{"compound": "Zr3Co3ZnHg2", "space_group": "Amm2", "method": "MACE-MPA-0 (machine-learned potential)", "formation energy [eV/atom]": -0.2}
{"compound": "Al5Ni2PtCo2", "space_group": "P4mm", "method": "mBEEF", "DOS within ~0.4 eV of E_F [states/eV per atom]": 0.446}
{"compound": "TaLa2KO6", "space_group": "C2/m", "system": "F_O (site 1 of 4), 1 of 24 replaced", "method": "r2SCAN meta-GGA", "net spin magnetization integrated over the cell [Bohr magnetons]": 1, "maximum local spin moment [Bohr magnetons]": 0.048}
{"compound": "Cd4Sn4S4Te3Se", "space_group": "Fmm2", "method": "DFT (PBEsol)", "remark": "doubtful: the cell and its end members may not have kept one structure", "formation energy referenced to the Pmmn phases of SnCdSSe and SnCdSTe [meV per atom]": 3.219}
{"compound": "IrV2C", "system": "slab cut parallel to the (11-20) plane, approximately 7 Å thick, indexed in the ordered unit cell, with Ru on the outermost Ir sites", "method": "HSE06 hybrid DFT", "work function φ [eV]": 3.9}
{"compound": "ZnCaBaP2", "space_group": "Cmc21", "method": "r2SCAN meta-GGA", "mean atomic volume [Å^3/atom]": 25}
{"compound": "Ag4LaBa3 (110)", "space_group": "P4/mmm", "system": "8.3 Å thick film", "method": "HSE06 hybrid DFT", "work function φ [eV]": 2.5}
{"compound": "Al2Ba3GeSi", "system": "slab cut parallel to the (100) plane, around 11 Å in thickness, indices relative to the ordered structure's axes", "method": "vdW-DF2", "DOS within ~0.2 eV of E_F [states/eV per atom]": 0.881}